compound & space group & case & theory & remark & surface energy σ [J m-2] \\
\hline
orthorhombic NiGe & Pnma & (001) surface, 11.7 Å film & GGA-PBEsol & doubtful: it includes the strain energy of another functional's geometry & 1.78 \\